We ran r2SCAN on the (100) surface of VPt3 (Pm-3m) (ending in half a plane of Pt over VPt) and found that its local magnetic moment of the topmost V atoms is 1.15 Bohr magnetons.